First-principles data

At the vdW-DF-C09 level, CoCu (Pm-3m) shows a density of states within about 0.2 eV of the Fermi level of 0.829 states/eV per atom, a mean Fermi velocity of 3.210 10⁵ m/s, a spin polarisation near the Fermi level of -73.06 % and a largest spin moment on one atom of 1.350 μB.
According to r2SCAN+D4, RbC8 (P6/mmm, hexagonal) (-1% biaxial strain in the (0001) plane) has a density of states within about 0.2 eV of the Fermi level of 0.224 states/eV per atom.
At the DFT-r2SCAN level, ordered Mg0.5Cd0.5Ag (Fm-3m, cubic) shows a density of states within about 0.2 eV of the Fermi level of 0.254 states/eV per atom and a mean Fermi velocity of 14.30 10⁵ m/s.
According to PW91, Ni2GaBi (Pmn21, orthorhombic) (+1.5% uniaxial strain along [001]) has a density of states within about 0.2 eV of the Fermi level of 0.614 states/eV per atom.
According to DFT-PBE, Co2Si (P63/mmc, hexagonal) (on the lattice of Pd2Si) has a density of states within about 0.2 eV of the Fermi level of 1.839 states/eV per atom, a spin polarisation near the Fermi level of -67.40 % and a largest spin moment on one atom of 1.459 μB.
According to DFT-PBE, B19 WIr (Pmma, orthorhombic) has a density of states within about 0.2 eV of the Fermi level of 0.607 states/eV per atom.
At the LAK level, Fe3PtCo2 (P4/mmm, tetragonal) shows a density of states within about 0.2 eV of the Fermi level of 0.461 states/eV per atom, a spin polarisation near the Fermi level of -48.43 % and a largest spin moment on one atom of 3.264 μB.
According to DFT-PBEsol, MnIn2TiO6 (P-6m2, hexagonal) has a density of states within about 0.2 eV of the Fermi level of 0.328 states/eV per atom, a spin polarisation near the Fermi level of 12.41 % and a largest spin moment on one atom of 3.273 μB.